crystal  symmetry  case  functional  lattice thermal conductivity along the a axis [W/(m K)]  lattice thermal conductivity along [010] [W/(m K)]  lattice thermal conductivity along the c axis [W/(m K)]
Ca5N2S2  C2/m  at 300 K  DFT (r2SCAN)  4.0  4.6  3.5